First-principles data

* TiCu6Al6 in C2/m, neutral Cu vacancy (site 1 of 2), 26-atom cell: HSE N(E) within ~0.4 eV of E_F 0.275 states/eV per atom
* Ga2SeS in Pmn2_1, No. 31: DD-RSH-CAM theoretical width of the largest electronic gap close to E_F 2.406 eV, theoretical energy of the lowest unoccupied state relative to the highest occupied state 2.406 eV
* PdCr2Te4 in I41/amd, Ti substituting for Cr, 1 in 8: MACE-MPA-0 (machine-learned potential) substitution energy -1.01 eV
* CaMg2Cu2 in I4/mmm, No. 139, (100) surface plane, 8.3 Å film: OFR2 (remark: doubtful) N(E) within ~0.2 eV of E_F 0.528 states/eV per atom
* Sc5SiTe4 in I4/m, No. 87, Ge_Si defect, 1 in 4: r²SCAN a 9.239 Å, c lattice constant 5.784 Å, ⟨d⟩ from the doped site to its 6 NNs 2.756 Å, per-atom volume change ΔV/V_0 0.100 %
* Ta2WMoSe8 in P1, No. 1, As_Se defect (site 7 of 8), 1 in 16: rVV10 substitution energy 1.55 eV
* KBiSSe in R3m, No. 160, (11-20) surface plane, 4.2 Å film: r2SCAN+rVV10 theoretical smallest valence-to-conduction band gap at the same k-point 2.649 eV
* Hf2ZrTi2S10 in P3m1, Bi substituting for Ti (site 1 of 2), 1 in 6: HSE theoretical width of the largest electronic gap close to E_F 0.209 eV, theoretical energy of the lowest unoccupied state relative to the highest occupied state 0.000 eV
* RbNa2P in Pmmn, No. 59: GGA-PBEsol formation energy per atom -0.27 eV atom⁻¹
* Mg7Ga4 in P-6m2, No. 187, Mg_i (q = 0) defect, 33-atom cell: GGA-PBEsol N(E) within ~0.4 eV of E_F 0.334 states/eV per atom
* Ru3Al2Si in P2/m, No. 10: r²SCAN volume 12.9 Å3/atom
* ScSeS in P-1, No. 2, (110) surface plane, 11.5 Å film: HSE surface formation energy 0.57 J/m²
* CsMgZn3P3 in Pmm2, No. 25: DFT-LDA effective mass of electrons 0.23 m₀
* YPo in Fm-3m, No. 225, (001) surface plane, 6.2 Å film: r2SCAN+rVV10 E_vac − E_F 3.39 eV
* Pt6AuCu5 in Immm, No. 71, (001) surface plane, 11.6 Å film: r²SCAN E_vac − E_F 5.28 eV
* TiNbWN3 in P3m1, No. 156, Nb_Ti (q = 0) defect, 24-atom cell: r²SCAN N(E) within ~0.4 eV of E_F 0.173 states/eV per atom
* HBiSe2O6, neutral Se vacancy (site 1 of 2) in a sheet, 30-atom cell, from the pure elements: GGA-PBEsol E_form 3.55 eV
* Nb2WTiO8 in Cmmm, (100) surface, 3.4 Å film: r²SCAN ⟨d_NN⟩ 1.944 Å, geometric slab thickness excluding atomic radii 2.471 Å, shortest interatomic distance d_min 1.883 Å
* Cr4GeC2P in P-6m2, No. 187, S_P defect, 1 in 4: HSE N(E) within ~0.4 eV of E_F 0.224 states/eV per atom, spin polarisation in the vicinity of the Fermi level -2.51 %, total spin moment m_s of the cell 41.5 μ_B, maximum atom-resolved spin moment 2.652 μ_B
* Ag2SeO4 in Fddd, No. 70, (001) surface plane, 12.5 Å film: r²SCAN theoretical smallest valence-to-conduction band gap at the same k-point 1.140 eV
* InS, Ge substituting for In in a sheet, 1 in 18: PBEsol+D3(BJ) (remark: doubtful: it includes the strain energy of another functional's geometry) substitution energy 1.46 eV
* L12 CrCo3: HISS (remark: doubtful: the cell isn't fully relaxed) volume 12.8 Å3/atom
* CrSbSe in P2_13, No. 198, (001) surface plane, 9.4 Å film: HSE electron affinity 4.73 eV
* Ga7As2Sb5 in I-4m2, No. 119, Sn_Sb defect (site 3 of 3), 1 in 10: r²SCAN a 4.227 Å, c lattice constant 42.35 Å, ⟨d⟩ from the doped site to its 4 NNs 2.622 Å, per-atom volume change ΔV/V_0 0.033 %